Computed values

OH-terminated α-cristobalite SiO2(101) with 4.9 single Si-OH groups per nm², band of the bend of OH bonded to Si (mixed with the motion of the slab's own bonds; Si-O stretch of OH bonded to Si; the lower in wavenumber of 2 such; 2 modes per cell) at the reacting site before the step O-HfCl3* + MeNH2 → O-HfCl2(NHMe)* + HCl (earlier: HfCl4 binds at O-H and loses Cl as HCl), cell area 1.6 nm² by DFT (PBEsol) (remark: not checked against measurements; less sure, as it couples to atoms that were held) → infrared band strength per cell for out-of-plane polarisation 110 km/mol